Simulation summary

tetragonal AlIr<sub>4</sub>Sc<sub>5</sub> (#123) by r2SCAN -> absorption of a small sphere in water (400 to 700 nm) 19 μm²/μm³, absorption of a small sphere in water (700 to 1350 nm) 4.6 μm²/μm³
orthorhombic RhMg<sub>2</sub>Sr (#63) by r2SCAN -> quadrupole coupling size (Mg) 7.02 MHz, highest NQR line (Mg) 2.04 MHz, field gradient Vzz (Rh) -1.39 ×10²¹ V/m², field gradient's asymmetry (Rh) 0.63